DFT results

Calculations on the gas-phase MoI4···BCl3 adduct formed prior to ligand exchange to MoClI3 and BCl2I (spin multiplicity 3) with ωB97X-D3(BJ) yield a molybdenum–iodine distance for the bond that the reaction cleaves of 2.54 angstrom, a MBO(Mo–I) for the bond broken during the reaction of 1.24, a boron–chlorine distance for the bond that the reaction cleaves of 1.74 angstrom, a MBO(B–Cl) for the bond broken during the reaction of 1.31, a Mo-Cl bond distance (bond that forms during the reaction) of 4.06 angstrom and a molybdenum-chlorine bond order from Mayer analysis for the bond that the reaction forms of 0.00.